DFT-r2SCAN run on copper tantalum sulfide in I-42m finished: ρ = 5.55 g/cm³, energy above the convex hull of competing phases = 59 meV/atom, cohesive energy Ec = 4.59 eV atom⁻¹
r2SCAN+rVV10 run on Ga2GeTe in I-42d, (211) surface finished: specific surface energy = 0.76 J m⁻²
DFT-r2SCAN run on ScOsB2 in Pnma finished: γ (most stable face and termination) = 2.31 J m⁻²
r2SCAN+U ΔSCF, scaled to measurement run on Cs3Sr2Br7 in I4/mmm (remark: in a strongly distorted host) finished: estimated energy of the first Ce³⁺ 4f–5d absorption band = 3.51 eV